DFT results

According to PBEsol, YScO3 in R3c (-1.5% uniaxial deformation along [0001]) has a conduction-band effective mass of 0.96 m₀.
According to LDA, Janus SnSSe in P3m1 (-1.5% biaxial strain in the (0001) plane) has a conduction-band effective mass of 0.29 m₀.
According to PBEsol, LiAgS in Pnma has a conduction-band effective mass of 0.35 m₀.
According to PBE, Al4N3F3 in C2 ((001)-plane biaxial strain: +2%, cell clamped out of plane) has a conduction-band effective mass of 0.33 m₀.
At the PBEsol level, 21R-SiC in R3m (+4.5% uniaxial strain along [1-100]) shows a conduction-band effective mass of 0.40 m₀. When unstrained SiC (alpha, wurtzite, P63mc) is measured, the electron mass is 0.6 m_e (300 K).
At the PBE level, InAlO3 in R3c (at p = 15 GPa) shows a conduction-band effective mass of 0.31 m₀.
At the PBEsol level, SMoO6 in P4/n (remark: doubtful) shows a conduction-band effective mass of 0.99 m₀.
At the TPSS level, CdSnO3 in C2/m shows a conduction-band effective mass of 0.20 m₀.